compound  symmetry  system  functional  remark  result
ordered W0.5Mo0.5STe  Pm  ultrathin sheet, 1 monolayer  r2SCAN+rVV10  -  calculated smallest direct gap 1.570 eV
AgF11FeZr2  C2/m  Sc-for-Zr substitution (Sc_Zr), site fraction 1/4  DFT (PBEsol)  -  substitution energy -0.32 eV
Au2MgSrZn  C2  -  DFT (PBEsol)  -  volume 21.6 Å³/atom
PtY5Zn4 (101)  P4/mmm  slab thickness = 13.8 Å  HSEsol  doubtful: it includes the strain energy of another functional's geometry  surface energy 1.39 J/m2